Calculated properties

[r²SCAN] Cu2O (space group Pn-3m), N on O's site next to interstitial H, charge 0, Cs symmetry, local vibrational mode: the 4th highest of 5, in a phonon gap (remark: the structure may be metastable in r2SCAN): angle between ⟨110⟩ and the displacement of the defect N atom = 2 degrees